Simulation summary

| Crystal | Symmetry | Method | Remark | Result |
|---|---|---|---|---|
| rhombohedral Cr1 F3 O3 Rb3 | R3, No. 146 | CHGNet 0.3.0+D3(BJ) (machine-learned potential) | - | elastic constant C11 32.04 GPa; elastic constant C12 31.90 GPa; elastic constant C13 21.77 GPa; elastic constant C33 39.21 GPa; elastic constant C44 9.62 GPa |
| cubic Au1 In1 Ni1 | F-43m, No. 216 | PET-OMat-S (machine-learned potential) | - | elastic constant C11 80.15 GPa; elastic constant C12 99.83 GPa; elastic constant C44 -13.84 GPa |
| tetragonal Hf2 Pt3 Rh1 | P4mm, No. 99 | MACE-MPA-0 (machine-learned potential) | - | elastic constant C11 161.0 GPa; elastic constant C12 161.7 GPa; elastic constant C13 101.5 GPa; elastic constant C33 194.1 GPa; elastic constant C44 41.46 GPa |
| trigonal ordered Zn0.25Cd0.75As2 | P-3m1, No. 164 | MACE-MPA-0 (machine-learned potential) | - | elastic constant C11 68.05 GPa; elastic constant C12 29.87 GPa; elastic constant C13 34.60 GPa; elastic constant C33 40.78 GPa; elastic constant C44 -0.42 GPa; highest zone-centre vibration of the computed cell 188.7 cm⁻¹ |
| cubic Rh1 Ru1 Ta2 | Fm-3m, No. 225 | PET-OMAD-S (machine-learned potential) | doubtful: the cell is unstable against strain in DFT | elastic constant C11 176.3 GPa; elastic constant C12 289.7 GPa; elastic constant C44 62.41 GPa |
| cubic Li7 Ni1 | Fm-3m, No. 225 | SevenNet-l3i5 (machine-learned potential) | - | elastic constant C11 23.75 GPa; elastic constant C12 24.94 GPa; elastic constant C44 18.89 GPa |
| tetragonal Mg2 P1 Rh2 | P4/mbm, No. 127 | PET-OMat-S (machine-learned potential) | doubtful: the cell is unstable against strain in DFT | elastic constant C11 134.2 GPa; elastic constant C12 187.2 GPa; elastic constant C13 62.06 GPa; elastic constant C33 146.1 GPa; elastic constant C44 28.91 GPa |
| cubic Al1 Pt1 Ru1 Ti1 | F-43m, No. 216 | DFT-PBEsol | doubtful: the cell is unstable against strain in DFT | elastic constant C11 140.1 GPa; elastic constant C12 259.1 GPa; elastic constant C44 100.3 GPa |
| TiIrCu | I4mm | MACE-MPA-0 (machine-learned potential) | doubtful: the cell is unstable against strain in DFT | elastic constant C11 176.4 GPa; elastic constant C12 193.2 GPa; elastic constant C13 120.6 GPa; elastic constant C33 298.2 GPa; elastic constant C44 89.84 GPa |
| Ba2Ni2In | R-3m | PET-OMat-S (machine-learned potential) | - | elastic constant C11 58.22 GPa; elastic constant C12 30.94 GPa; elastic constant C13 0.88 GPa; elastic constant C33 22.64 GPa; elastic constant C44 -3.05 GPa |
| YHfNb2Ge2 | P4mm | PET-MAD-S 1.6 (machine-learned potential) | - | elastic constant C11 128.1 GPa; elastic constant C12 142.8 GPa; elastic constant C13 63.05 GPa; elastic constant C33 195.9 GPa; elastic constant C44 68.02 GPa |
| tetragonal Sb1 Y1 Zn6 | P4/mmm, No. 123 | MACE-MPA-0 (machine-learned potential) | - | elastic constant C11 89.29 GPa; elastic constant C12 53.07 GPa; elastic constant C13 54.32 GPa; elastic constant C33 87.26 GPa; elastic constant C44 9.20 GPa |
| tetragonal Co2 Mo2 Ni1 Pt1 | P4/mmm, No. 123 | DFT-PBEsol | doubtful: the cell is unstable against strain in DFT | elastic constant C11 255.9 GPa; elastic constant C12 318.6 GPa; elastic constant C13 193.6 GPa; elastic constant C33 434.1 GPa; elastic constant C44 90.04 GPa |
| tetragonal Ag1 Cs1 Hg1 Se2 | I-4m2, No. 119 | DFT-PBEsol | - | elastic constant C11 60.42 GPa; elastic constant C12 12.96 GPa; elastic constant C13 18.37 GPa; elastic constant C33 35.20 GPa; elastic constant C44 -1.54 GPa |
| tetragonal Fr1 Na2 O4 Ta1 | I-42m, No. 121 | PET-MAD-S 1.6 (machine-learned potential) | - | elastic constant C11 70.52 GPa; elastic constant C12 40.56 GPa; elastic constant C13 28.07 GPa; elastic constant C33 54.06 GPa; elastic constant C44 -10.26 GPa |
| trigonal Ga1 La3 Sn2 | P-3m1, No. 164 | DFT-HSE06 | doubtful: the cell is unstable against strain in DFT | elastic constant C11 58.55 GPa; elastic constant C12 70.03 GPa; elastic constant C13 30.79 GPa; elastic constant C33 101.2 GPa; elastic constant C44 -2.52 GPa |